DFT results

DD-r2SCAN predicts that W on C's site in C (Fd-3m) (in its lowest form at each charge) has a relaxation volume ΔV_rel of the +1 charge state, Fermi energy at the valence band edge of 15.0 Å3, a trace of the relaxation volume tensor for q = +1, E_F at the CBM of 15.9 Å3, a (dE_f/dε_∥)_min over orientations, (001) biaxial strain, tension positive, q = +1, E_F = E_VBM of -832 meV/%, a largest (most positive) strain derivative of the formation energy among defect orientations, (001) biaxial tension, charge state +1, Fermi level at the valence band maximum of -694 meV/%, a strain sensitivity of the defect formation energy under [110] uniaxial tensile stress, signed minimum over orientations (q = +1, Fermi level at VBM) of -412 meV/% and a max ∂E_form/∂ε for [110] uniaxial stress, tension positive, maximum taken over orientations, charge state q = +1, ε_F = VBM of -343 meV/%.